First-principles data

Task: estimate the r²SCAN+rVV10 result for rutile TiO$_{2}$ (P4$_{2}$/mnm, No. 136).
Answer: bulk modulus 241 GPa
In experiments on it, the bulk modulus is 209 GPa (rutile, from high-pressure experiments).

Task: estimate the r²SCAN+rVV10 result for Ba$_{2}$Bi$_{2}$O$_{5}$ (P2$_{1}$/c, No. 14).
Answer: bulk modulus 56 GPa

Task: estimate the DFT-PBEsol result for Sr$_{3}$Ag$_{11}$ (Immm, No. 71).
Answer: bulk modulus 66 GPa

Task: estimate the DFT-PBEsol result for ErCoC (P4$_{2}$/mmc, No. 131).
Answer: bulk modulus 157 GPa

Q: What does r²SCAN+rVV10 give for NiO (Fm$\bar{3}$m, No. 225)?
A: The bulk modulus is 224 GPa.
In the lab, it shows a bulk modulus of 199 GPa (halite, static compression).

Q: What does DFT-r2SCAN give for iridarsenite (IrAs$_{2}$)?
A: The bulk modulus is 168 GPa.

Task: estimate the DFT-r2SCAN result for CuCdAlS3 (C2221).
Answer: bulk modulus 76 GPa

Task: estimate the DFT-r2SCAN result for Pd$_{5}$CuBi$_{2}$ (Pmma, No. 51).
Answer: bulk modulus 133 GPa

Q: What does DFT-r2SCAN give for LaMn$_{3}$Cr$_{4}$O$_{12}$ (Im$\bar{3}$, No. 204)?
A: The bulk modulus is 221 GPa.

Q: What does DFT-r2SCAN give for Y$_{4}$N$_{2}$S$_{3}$ (C2/m, No. 12)?
A: The bulk modulus is 85 GPa.

Task: estimate the DFT-PBEsol result for CrMnB2 (Amm2).
Answer: bulk modulus 295 GPa

Q: What does DFT-r2SCAN give for Na2Lu2B2TeO10 (P21/c)?
A: The bulk modulus is 115 GPa.

Q: What does DFT-r2SCAN give for ZnGaAlTe4 (I-4)?
A: The bulk modulus is 35 GPa.

Task: estimate the DFT-r2SCAN result for LiSc5In3 (P63/mcm).
Answer: bulk modulus 65 GPa

Task: estimate the DFT-r2SCAN result for Ba$_{5}$Mo$_{2}$N$_{7}$ (P$\bar{1}$, No. 2).
Answer: bulk modulus 62 GPa

Task: estimate the r²SCAN+rVV10 result for AgGaSnSe$_{4}$ (I$\bar{4}$, No. 82).
Answer: bulk modulus 35 GPa